Simulation summary

| Formula | Symmetry | System | Theory | Remark | Result |
|---|---|---|---|---|---|
| the reaction Co(acac)* → Co* + acac* on Si-terminated CoSi2(111) | - | acac: acetylacetonate | optB88-vdW//rev-vdW-DF2 | this method puts whole depositions too far uphill | ΔE of reaction with adsorbates at infinite separation -0.13 eV |
| zinc at the Σ9 (221)[1-10] symmetric tilt grain boundary in bcc molybdenum | - | on the most open Mo site of the GB, 1 solute/0.89 nm² | r²SCAN | this method missed its lab check | solute segregation energy, referenced to a substitutional site in bulk Mo (negative values favour segregation) -0.37 eV |
| gas-phase dissociative ionization e⁻ + TiCl4(NCMe) → TiCl4⁺ + MeCN + 2 e⁻ | - | NCMe: acetonitrile | ωB97M-V//ωB97X-D3(BJ) | not checked against measurements | thermodynamic threshold (T = 0 K) 11.69 eV |
| bare Ru(0001) | - | reaction [C2H3O2]* + MoCl5 → Cl* + [C2H3O2]MoCl4* at a full inhibitor layer of acetic acid (bound by AcOH → C2H3O2* + ½ H2; 7.6 per nm²), 1.57 nm² cell, gas at 10 Pa | transition-state theory on rev-vdW-DF2//r2SCAN+rVV10 | not checked against measurements; each molecule is taken to wait as the bound ion; the adsorbed precursor is ionized, so this holds only at about one per cell; the product can fall back, so it assumes a further step that takes 1 s; with estimated vibrations | log10 of the site-normalized net reaction rate in s⁻¹ at 250 °C, with competing channels neglected -17.8; log10 of the site-normalized net reaction rate in s⁻¹ at 400 °C, with competing channels neglected -17.0; log10 of the site-normalized net reaction rate in s⁻¹ at 550 °C, with competing channels neglected -16.5 |
| surface reaction TaF5* + Al* → TaF4* + AlF* on the Al-terminated Al3Ta(110) surface | - | - | r2SCAN+rVV10//rev-vdW-DF2 | this method puts whole depositions too far uphill | ΔE of reaction with adsorbates at infinite separation 0.21 eV |
| α-Al2O3 | R-3c | C–N complex (C_O–N_O), charge 0, spin 1/2, about C1 symmetry, nucleus: N with 1 C at 1.54 Å and 3 Al at 1.84 to 1.95 Å, part of the defect, 1.54 Å from the atom with the most spin | r2SCAN on HSE06 geometries | in a test radical the isotropic part was over 25% off the all-electron value | a_iso(¹⁴N) 5.09 MHz; ¹⁴N dipolar HFCC A_dip (A∥ = A_iso + 2A_dip) 4.70 MHz |
| substitutional N at the O site in amorphous InGaZnO4 quenched at 3 K/ps | - | original local environment of the O site: 1 Ga at 1.85 Å, 2 Zn at 1.97 and 2.14 Å, 1 In at 2.21 Å | HSE06 (relaxed in HSE06) | a learned potential made the glass; not checked against measurements, and a related check on crystals missed; one site in one model; includes a lasting rearrangement of the glass | effective correlation energy U 0.20 eV |
| isolated Mn adatom on Cu(111) | - | - | PBEsol | the same calculation in r2SCAN+rVV10 missed its lab check on metal adatoms | E_ads (vs. isolated atom, negative = bound) -2.848 eV |